Within LDA, the point defect O$_{N}$ (site 2 of 2) in Hf$_2$TiN$_3$ (space group #12) (1 in 15) is found to have a DOS within ~0.4 eV of E$_F$ of 0.383 states/eV per atom.